First-principles data

formula	space group	case	theory	remark	result
α-quartz SiO2(0001) with 9.7 geminal silanols per nm²	-	ordered monolayer of the silanetriol C2H8O3Si (O-H* + R-Si(OH)3 → O-Si(OH)2R* + H2O, R = ethyl), 4.87 molecules per nm², 1 per cell	r2SCAN+rVV10 on rev-vdW-DF2 geometries	this kind of calculation missed its lab check; such changes were mostly too negative; the silanes aren't cross-linked	surface-dipole contribution to the work function change on coating (vacuum-level step, no band bending) -0.97 eV
amorphous InGaZnO4 (cooled at 3 K/ps)	-	O atom (bonded to 3 In; 3.87 Å from the defect) at interstitial H (charge -1; as H on metal; nearest metals Ga at 1.6 Å, Zn at 1.8 Å, Zn at 2.5 Å, Ga at 2.6 Å and Zn at 2.7 Å)	r2SCAN	such values missed their lab check; a learned potential made the glass; usually not the lowest form at this charge	electric quadrupole coupling constant C_Q of the O-17 nucleus 3.77 MHz; asymmetry parameter η of the electric field gradient tensor 0.40
amorphous indium gallium zinc oxide with an atomic ratio of In:Ga:Zn = 4:1:1	-	Zn atom (bonded to 5 O at 1.97 to 2.28 Å), melt-quench model no. 4, without defects	LAK on r2SCAN geometries	such values missed their lab check; a learned potential made the glass	⁶⁷Zn quadrupolar coupling constant C_Q -18.3 MHz
amorphous indium gallium zinc oxide with an atomic ratio of In:Ga:Zn = 10:1:1	-	O atom (bonded to 4 In; 2.71 Å from the defect) at an O vacancy holding one H (charge +1; as H on metal; the missing O was bonded to 4 In; nearest metals In at 2.1 Å, In at 2.2 Å, In at 2.3 Å, In at 2.6 Å and In at 3.5 Å)	r2SCAN	not checked against measurements; a learned potential made the glass; without the cell's charged background, about 0.2 eV higher per unit of positive charge; with the core hole its sign may differ	O 1s binding energy shift without final-state effects, relative to the O average in the defect-free film 0.53 eV; O 1s binding energy shift in the initial-state approximation, relative to the same atom without the defect 0.11 eV
interstitial H in amorphous Ga-Zn oxide (Ga:Zn = 5:1)	-	charge +1, as a hydroxyl whose O is bonded to Ga at 1.87 Å, Ga at 1.91 Å, with the next O 1.6 Å from H	r2SCAN	a learned potential made the glass; this method's wavenumbers just missed their lab check	harmonic O-H stretching frequency 2863 cm-1; length of the O–H bond 1.009 Å; Bader atomic charge of H 0.64 e
beta-Si3N4 (0001) surface, 6.0 NH2/nm² + 6.0 NH/nm²	-	reaction N-H* + N-SiH2(NEt2)* → (N)2SiH2* + HNEt2 (later ligand exchange; following N-H* + SiH2(NEt2)2 → N-SiH2(NEt2)* + HNEt2; the grafted Si is bonded to one NH of the surface), 1.50 nm² surface cell	r2SCAN+rVV10	-	TS bond distance H-N, shorter of the two bonds formed in the reaction 1.03 Å; distance between H and N at the transition state, the longer of two bonds the reaction forms 1.60 Å; d(Si–N) at the TS (bond formed) 1.89 Å; transition-state interatomic distance of the N–H bond broken in the reaction, smaller of two values 1.13 Å; transition-state interatomic distance of the N–H bond broken in the reaction, larger of two values 2.32 Å; transition-state interatomic distance of the Si–N bond broken in the reaction 1.87 Å
Al substituting for In close to the interface between amorphous Al2O3 and bixbyite In2O3(001)	-	at a depth of 3.7 Å from interface 1 in bixbyite In2O3	TASK	one site in one model; shallow levels aren't counted	stable charge state across the band gap of bixbyite In2O3 0.00 e
adsorbed H2O on an unsupported WSe2 monolayer	-	undissociated, 0.66 molecules/nm²	ωB97M-V//r2SCAN+rVV10	not checked against measurements	adsorption energy (negative if bound) -0.14 eV
gas-phase reaction Al(dmap)Cl2 → AlCl2 + dmap	-	dmap: 1-dimethylamino-2-propoxide	a collision-limit estimate on PBE0-D3(BJ) with Lindemann falloff	not checked against measurements	lg(k_upper / s⁻¹) at 300 °C, 100 Pa of N2 -30.6
rutile TiO2 with 1 Ti replaced by Sr and 2 by Ta in a supercell of 8 formula units	-	lowest-energy configuration found, relaxed to zero stress, space group Cm, parent rutile axes with a ≤ b	LDA	not checked against measurements	unit-cell edge length a 4.775 Å; b 4.775 Å; c 3.041 Å; volume per f.u. 34.58 Å³; greatest deviation of any interaxial angle from 90° 4.2 °
Mo(N(CH3)2)3 adsorbed on Mo/N-terminated β-Mo2N(001)	-	-	rev-vdW-DF2	-	shortest bond from adsorbate Mo to surface Mo 2.32 Å; smallest bond length between N of the adsorbate and Mo of the surface 2.19 Å; longest Mo-N bond length in the adsorbate 2.15 Å; longest C-N bond length in the adsorbate 1.48 Å
thermal ALD of ruthenium on Ru(0001) with Ru(CO)5 as the precursor, followed by CH3CH2I and then H2	-	doses: 10 Pa for 2 s then 100 Pa for 10 s then 100 Pa for 10 s, with 5 s purges	a mean-field microkinetic model on rev-vdW-DF2 (worse than guessing on published processes)	this model missed its lab check; the model has no sink for the precursor's carbon, so any that stays limits growth; unlimited, CVD-like growth from an endless supply of gas, with solid C favoured	net areal density of Ru atoms added per cycle at 100 °C 2.3 atoms/nm²; net areal density of Ru atoms added per cycle at 200 °C 1400 atoms/nm²; net areal density of Ru atoms added per cycle at 300 °C 100000 atoms/nm²; net areal density of Ru atoms added per cycle at 400 °C 130000 atoms/nm²
amorphous indium gallium zinc oxide with an atomic ratio of In:Ga:Zn = 1:1:2	-	O atom (bonded to 1 Ga and 2 Zn; 3.70 Å from the defect) at an O vacancy (charge +2; the missing O was bonded to 1 In, 1 Ga and 2 Zn; nearest metals Zn at 2.4 Å, Zn at 2.4 Å, Ga at 2.6 Å, Zn at 3.3 Å and Ga at 3.4 Å)	HSE06 on r2SCAN geometries	such values missed their lab check; a learned potential made the glass; includes a lasting rearrangement of the glass	electric quadrupole coupling constant C_Q of the O-17 nucleus 4.89 MHz
SiH3SiH2SiH2* ⟶ SiH2SiH2* + SiH3* dissociation on the mixed Ru/Si-terminated (110) facet of RuSi (CsCl type)	-	-	r2SCAN+rVV10//rev-vdW-DF2	the same calculation in rev-vdW-DF2 missed its lab check; an adsorbate has partly split; the saddle has no imaginary mode on a rigid slab; an earlier saddle may be higher; further bonds break past the saddle	forward barrier Ea,fwd, referenced to the adsorbed reactant 1.09 eV
Ir(CH2CHCH2)2* + O* → Ir(CH2CHCH2)(CH2CHCH)* + OH* step on the (211) surface of Ir	-	-	r2SCAN+rVV10//rev-vdW-DF2	the same calculation in rev-vdW-DF2 missed its lab check	transition-state energy relative to the separately adsorbed reactants 1.56 eV
gas-phase dissociation BH2(NMe2) → BH2 + NMe2	-	-	B2GP-PLYP-D3(BJ)//ωB97X-D3(BJ)	not checked against measurements	BDE at 0 K 5.60 eV
complexation equilibrium [Pd(H2O)4]²⁺ + C2H3O2⁻ ⇌ [Pd(C2H3O2)(H2O)3]⁺ + H2O in water	-	ligand, in any protonation state: acetate	r2SCAN-D4/SMD//B3LYP-D4 with no outer waters	the same calculation in ωB97M-V/SMD missed its lab check; the method's mean absolute error on like measurements is 8.8 log units	log stability constant (log₁₀ K) at 25 °C 17.5
GaN (wurtzite), Sr content 8.33% and Ge content 8.33% of cation sites	-	fully relaxed, single Ga40Sr4Ge4N48 SQS	r2SCAN	not checked against measurements	basal-plane static dielectric constant at fixed strain 10.53; ε33^S (static) 11.89
bare RuAl (110) substrate	-	C atom (in C2H6N; bonded to 3 H and N, and to Ru of the surface) of reacted Sn(NMe2)4 (split into C6H18N3Sn (on Al and Ru) and C2H6N (on Al and Ru)), adsorbate coverage of 1.00 per nm²	RPBE ΔSCF on r2SCAN+rVV10 geometries	not checked against measurements; other products may be lower	C 1s binding energy shift with respect to C bound to 3 H and one N in gas-phase TDMASn after adding the work function of the adsorbate-free surface -1.00 eV
surface reaction CNH2(ads) → NH2(ads) + C(ads) on Si-terminated MnP-type RhSi(011) (indexed with b < a < c)	-	-	RPBE//rev-vdW-DF2	-	forward barrier Ea,fwd, referenced to the adsorbed reactant 1.39 eV
IrO2	P4_2/mnm, #136	Ir-site Ru, chemical potentials bounded by the elemental phases or spontaneous vacancy formation, competing compounds not considered	optB86b-vdW on r2SCAN geometries	not checked against measurements	heat of solution of bulk ruthenium at the Ir-rich limit -0.83 eV; heat of solution of bulk ruthenium at the O-rich limit -3.67 eV
gaseous Cu(acac)2	-	name: bis(acetylacetonato)copper	binary-encounter-Bethe (BEB) theory on Hartree-Fock orbitals with an ωB97M-V threshold	not checked against measurements; Hartree-Fock's electronic state may differ from DFT's	total electron-impact ionization cross section at 10 eV 0.446 Å²; total electron-impact ionization cross section at 12 eV 1.20 Å²; total electron-impact ionization cross section at 15 eV 2.95 Å²; total electron-impact ionization cross section at 20 eV 8.33 Å²; total electron-impact ionization cross section at 30 eV 17.5 Å²; total electron-impact ionization cross section at 50 eV 26.3 Å²
amorphous Al2O3 surface with an OH density of 7.2 nm⁻²	-	reaction butanal → butanal* (bound by its C and its O), 1.11 nm² supercell	ωB97M-V//r2SCAN+rVV10	r2SCAN+rVV10 missed its lab check on barriers; one patch of a glass that a learned potential made; the slab has a lower form	ETS relative to the separated reactants -0.58 eV
gaseous GeH4	-	name: germane	CCSD(T)//ωB97X-D3(BJ)	-	IE_v 12.39 eV